Computed values

We ran r2SCAN+D3(BJ)-ATM on Al2 As3 Ga4 P3 [P1] (-3% strain along [010], no Poisson relaxation) and found that its electron band mass is 0.38 mₑ. We ran r2SCAN+rVV10 on rock-salt lanthanum nitride (remark: doubtful: the k-points may have missed a band edge, or a crossing of bands) and found that its computed E_g is 0.28 eV.